Calculated properties

Compound  Symmetry  Functional  Result  measured
rhombohedral K3SeBr  R3c, No. 161  r2SCAN+rVV10  mass per unit volume 2.22 g/cm³; cohesive energy per atom 2.87 eV/atom  -
vulcanite CuTe  -  r2SCAN, for the best-conducting or the mean polarisation  lowest plasmon energy (best-conducting or mean polarization) 2.62 eV  -
LiSnF3  R3m  rev-vdW-DF2  calculated VBM–CBM gap 3.80 eV  -
tetragonal NiPdBe2  P4/mmm, No. 123  r²SCAN  ρ(300 K) for 8 nm × 8 nm wire from r2SCAN 18.1 μΩ cm  -
tetragonal CsBiTe  P4/nmm, No. 129  r2SCAN+rVV10  mass per unit volume 6.24 g/cm³; energy above the convex hull of competing phases 234 meV per atom; cohesive energy per atom 2.48 eV/atom; density of states at the Fermi energy 0.30 per eV per atom  -
trigonal Cs3Sb2Br9  P-3m1, No. 164  r2SCAN+rVV10 with independent particles and HSE06's gap, at 589 nm  refractive-index anisotropy Δn at 589 nm (when below the direct energy gap) 0.019; index of refraction at λ = 589 nm (if hν is below the direct bandgap) 2.44  -
hexagonal BaLaTi2S6  P-6m2, No. 187  r2SCAN+rVV10  magnetization M 0.00 μB/atom  -
rhombohedral Na2Zn(SeO3)2  R-3, No. 148  HSE  calculated VBM–CBM gap 5.77 eV  -
cubic KBaSb2O6  Fm-3m, No. 225  GGA-PBEsol  smallest principal value of the phonon-limited resistivity tensor at 300 K 45.47 μΩ cm; resistivity anisotropy ρ_max/ρ_min 1.00; resistivity due to phonon scattering at 77 K, calculated with Ziman's formula 1.52 μΩ cm; phonon-limited TCR at 300 K 0.49 % per K; electron momentum relaxation time at 300 K (Drude model) 6.8 fs; Drude plasma frequency ωp from PBEsol 3.99 eV  -
triclinic Zr(OH)2F2·5H2O  P-1, No. 2  derived from perturbation theory for the dielectric response (r2SCAN)  highest principal index of refraction 1.57; max. principal BEC of Zr 5.41 e  -
GaTeI  Pnnm  optB86b-vdW  mass per unit volume 5.20 g/cm³; energy above the convex hull of competing phases -23 meV per atom  GaTeI (phase not stated): density 4.75 g/cm³
rhombohedral K4HgAs2  R-3m, No. 166  an independent-particle absorption spectrum (r2SCAN, shifted to HSE06's gap)  IPA optical dielectric constant 5.50; spread of the absorption onset energy E_onset between polarisations 0.18 eV; calculated energy of the absorption threshold above the fundamental gap 0.68 eV  -